## DyCoB4 in Pbam
a learned potential, quasi-harmonic to first order, on a structure that the potential relaxed and DFT didn't results
α_c (300 K, MLIP): 10.8 ×10⁻⁶ K⁻¹